{"compound": "rhombohedral FeZnLuO4", "space_group": "R3m, #160", "method": "DFT-PBEsol", "lattice constant a [Å]": 3.365, "lattice constant c [Å]": 25.03, "density [g/cm³]": 7.312, "mean distance to the nearest neighbour [Å]": 1.960}
{"compound": "orthorhombic Ni2Co4Hf3Si6", "space_group": "F222, #22", "system": "+1% biaxial strain in the (001) plane", "method": "DFT-PBEsol", "longest distance from Si to its first shell of neighbours [Å]": 2.332, "strain normal to the (001) plane [%]": -0.695}
{"compound": "WReS2Se2", "space_group": "P-6m2", "system": "at 6 GPa", "method": "r2SCAN+rVV10", "spin polarisation near the Fermi level [%]": 38.15, "largest spin moment on one atom [μB]": 0.682}
{"compound": "SiGe", "space_group": "Iba2", "system": "+2.4% biaxial strain in the (001) plane", "method": "GFN1-xTB (tight binding)", "density of states within about 0.2 eV of the Fermi level [states/eV per atom]": 0.060, "energy relative to the unstrained cell [meV/atom]": 10.43, "mean in-plane stress, positive in tension [GPa]": 3.048}
{"compound": "trigonal ordered CdS0.5Se0.5", "space_group": "P3m1, #156", "system": "on the lattice of Hg2SSe", "method": "MACE-MPA-0 (machine-learned potential)", "bulk modulus [GPa]": 38}
{"compound": "KHF2", "space_group": "I4/mcm", "system": "+0.75% uniaxial strain along [100]", "method": "DFT (LDA)", "remark": "doubtful", "hole mass (harmonic mean over directions) [m_e]": 4.460}
{"compound": "rhombohedral PbAl2BaO6", "space_group": "R32, #155", "system": "at 4.5 GPa", "method": "PET-OMat-S+D3(BJ) (machine-learned potential)", "volume [Å³ per atom]": 11.1}
{"compound": "tetragonal NbNO", "space_group": "I41md, #109", "method": "DFT-PBE", "static dielectric constant": 86.9}
{"compound": "orthorhombic ZnSrOTe", "space_group": "Cmcm, #63", "method": "HSE06@PBE", "computed smallest direct gap [eV]": 2.235}
{"compound": "ZrTiPtSe6", "space_group": "R3", "system": "on the lattice of ZrSnPtSe6", "method": "PW91", "computed smallest direct gap [eV]": 0.548}
{"compound": "tetragonal CaPd5Se", "space_group": "P4/mmm, #123", "method": "MACE-MPA-0 (machine-learned potential)", "lowest optical phonon at the zone centre (negative if imaginary) [cm⁻¹]": 77.12}
{"compound": "BiAs3Se2Te4", "system": "ultrathin sheet", "method": "PET-MAD-S 1.6 (machine-learned potential)", "remark": "without LO-TO splitting", "highest zone-center phonon [cm⁻¹]": 221}
{"compound": "cubic Zn4CuMn3", "space_group": "Im-3m, #229", "method": "DFT (LDA)", "density of states within about 0.4 eV of the Fermi level [states/eV per atom]": 0.614, "largest spin moment on one atom [μB]": 3.090}
{"compound": "NaI", "space_group": "Fm-3m", "method": "GLLB-SC", "computed smallest direct gap [eV]": 6.709, "experimental value": "band gap 5.8 eV"}
{"compound": "cubic CoVSi", "space_group": "F-43m, #216", "method": "SevenNet-l3i5 (machine-learned potential)", "lowest optical phonon at the zone centre (negative if imaginary) [cm⁻¹]": 255.5}
{"compound": "rhombohedral Nb4TiC2N3", "space_group": "R-3m, #166", "system": "at 7.5 GPa", "method": "DFT-PBE", "lattice constant a [Å]": 3.093, "lattice constant c [Å]": 38.08, "density [g/cm³]": 7.665, "mean distance to the nearest neighbour [Å]": 2.182, "shortest distance from N to its first shell of neighbours [Å]": 2.188, "longest distance from N to its first shell of neighbours [Å]": 2.225}
{"compound": "trigonal PbSiC2", "space_group": "P3m1, #156", "system": "-0.5% biaxial strain in the (10-10) plane", "method": "DFT-PBE", "lowest optical phonon at the zone centre (negative if imaginary) [cm⁻¹]": 136.3}
{"compound": "rhombohedral GaScSb2", "space_group": "R-3m, #166", "method": "optB88-vdW", "volume [Å³ per atom]": 25.4}
{"compound": "CaPd2P2", "space_group": "I4/mmm", "system": "+2% biaxial strain in the (001) plane", "method": "PET-OMat-S (machine-learned potential)", "energy relative to the unstrained cell [meV/atom]": 5.555, "mean in-plane stress, positive in tension [GPa]": 2.627}
{"compound": "tetragonal Cu2NI", "space_group": "I-4m2, #119", "system": "at 6 GPa", "method": "DFT (LDA)", "density of states within about 0.2 eV of the Fermi level [states/eV per atom]": 0.640, "mean Fermi velocity [10⁵ m/s]": 3.647}
{"compound": "trigonal Ga2Cd2O5", "space_group": "P-3m1, #164", "system": "at 6 GPa", "method": "rev-vdW-DF2", "change in volume [%]": -5.683}
{"compound": "orthorhombic Zr2LaNaO6", "space_group": "Pmma, #51", "system": "Pmma order with 33% unlike pairs", "method": "DFT (LDA)", "remark": "doubtful: it includes the strain energy of another functional's geometry", "energy relative to the Imm2 order [meV/atom]": -27.75}
{"compound": "half-Heusler LuNiBi", "space_group": "F-43m", "system": "-1.5% biaxial strain in the (001) plane", "method": "DFT-PBEsol", "volume [Å³ per atom]": 20.4}
{"compound": "Zn2SeO", "space_group": "P3m1", "method": "MACE-MPA-0 (machine-learned potential)", "remark": "without LO-TO splitting", "highest zone-center phonon [cm⁻¹]": 489}